DFT results

compound	space group	functional	result
Mn3Ni2O8	R3m, #160	r2SCAN	ρ 5.00 g/cm³; energy above the lowest-energy combination of other phases 89 meV/atom; cohesive energy (E_coh) 4.93 eV/atom
perovskite caesium calcium fluoride	-	HSE06	calculated bandgap energy 9.2 eV